Calculated properties

EuIr4Si2 (space group Cmmm)
functional: r2SCAN meta-GGA
largest atomic moment: 6.63 μB
magnetisation: 0.69 T
size of the spin polarisation at Fermi level: 49 %
lead of parallel spins over the best other order: 6 meV per magnetic atom

Ti2SiO5 (space group I41/amd)
functional: r2SCAN+U
magnetic moment: 0.00 μB/atom

α-HgI2 (space group P42/nmc)
functional: HSE06 hybrid DFT
calculated band gap: 2.05 eV
experimental value: band gap 2.13 eV (tetragonal, 300 K, direct)

MnGa2F8 (space group P-1)
functional: r2SCAN+rVV10
remark: the magnetic order is undecided
largest atomic moment: 4.17 μB
magnetisation: 0.00 T
lead of parallel spins over the best other order: 0.0 meV per magnetic atom

NbMn2 Laves phase, NM calculation
functional: r2SCAN meta-GGA
volume: 12.9 Å³/atom

YbBr2 (space group Pnma)
functional: HSE06 hybrid DFT
calculated least direct gap: 3.30 eV

NaScSbBr (space group P4/mmm), no spin
functional: r2SCAN meta-GGA
shear modulus: 24 GPa
Young's modulus: 60 GPa

KTaSe3 (space group P21/c)
functional: r2SCAN meta-GGA
density: 5.28 g/cm³
energy above competing phases: 9 meV/atom
cohesive energy: 4.38 eV/atom

Rb3NiO2(O2)2 (space group P-1)
functional: r2SCAN+U
formation energy: -1.08 eV/atom

ScCrAl (space group Imma)
functional: DFT (PBE)
magnetic moment: 0.00 μB/atom

KFeTe2 (space group I-42d)
functional: r2SCAN+rVV10
largest atomic moment: 3.43 μB
magnetisation: 0.00 T
lead of parallel spins over the best other order: -301 meV per magnetic atom

Cs2GeI2Br4 (space group I4/mmm)
functional: HSEsol
volume: 36.6 Å³/atom

CeFeO3 (space group Pnma)
functional: r2SCAN+U
magnetic moment: 0.00 μB/atom

Sr2CrMoO6 (space group I4/m)
functional: r2SCAN+U
largest atomic moment: 2.30 μB
magnetisation: 0.00 T
lead of parallel spins over the best other order: -60 meV per magnetic atom

CsMgFeS3 (space group Ama2)
functional: r2SCAN+rVV10
largest atomic moment: 3.31 μB
magnetisation: 0.00 T
lead of parallel spins over the best other order: -534 meV per magnetic atom

TiTaVB6 (space group P-6m2)
functional: r2SCAN meta-GGA
volume: 8.5 Å³/atom

TlAlF4 (space group Cmc21)
functional: HSE06 hybrid DFT
calculated least direct gap: 5.14 eV

Sc3Ni2Ge3 (space group Cmcm)
functional: DFT (PBE)
volume: 16.7 Å³/atom

ScMgAg (space group P-62m)
functional: DFT (PBE)
magnetic moment: 0.00 μB/atom

LiMgAlF6 (space group P42nm)
functional: r2SCAN meta-GGA
density: 3.18 g/cm³
energy above competing phases: -11 meV/atom
cohesive energy: 5.07 eV/atom

ScSeBr (space group Pmmn)
functional: HSEsol
calculated band gap: 2.37 eV

CsTa3O6(SeO3)2 (space group P-3m1)
functional: PET-MAD corrected by r2SCAN
mean linear thermal expansion from 300 K to 1200 K in dynamics under a potential corrected by DFT: 14.1 10⁻⁶/K
size of the mean linear thermal expansion from 300 to 1200 K: 14.1 10⁻⁶/K
largest less least expansion among the cell's axes, from 300 K to 1200 K, in dynamics under a potential corrected by DFT: 32.6 10⁻⁶/K

Li5V3O8 (space group F222)
functional: r2SCAN+rVV10
formation energy: -2.56 eV/atom

Mg2TaVIr4 (space group R-3m)
functional: DFT (PBE)
largest atomic moment: 1.13 μB
magnetisation: 0.17 T
size of the spin polarisation at Fermi level: 67 %
lead of parallel spins over the best other order: 9.5 meV per magnetic atom